DFT results

crystal & space group & theory & Drude plasma energy ħΩ_p [eV] & v$_{F}$,rms [×10⁵ m/s] & electrical resistivity times electron MFP [×10⁻¹⁶ Ω m²] & plasma frequency along the direction where it is lowest [eV] & ω$_{p}$,max [eV] & ρ × λ (best axis) [×10⁻¹⁶ Ω m²] \\
\hline
monoclinic LaYCo & #11 & r2SCAN & 2.76 & 2.66 & 18.9 & 2.07 & 3.56 & 12.5 \\